Computed values

HfO4W (space group P4/mmm) by DFT (r2SCAN) → electronic density of states near the Fermi level (within about 0.2 eV) 0.725 states/eV per atom
HfN2Nb (space group P4/mmm) by DFT (PBE) → mean atomic volume 11.3 Å^3/atom
Pt4Ru (space group I4/mmm), -1.5% biaxial strain in the (001) plane by DFT (PBE) (remark: doubtful) → electronic density of states near the Fermi level (within about 0.2 eV) 1.210 states/eV per atom, strain-induced change in total energy 7.919 meV/atom
LaMn3Si2 (space group P6/mmm), no spin by WC (remark: doubtful: it includes the strain energy of another functional's geometry) → energy difference ΔE with respect to the ferromagnetically initialised state 200.4 meV per Mn atom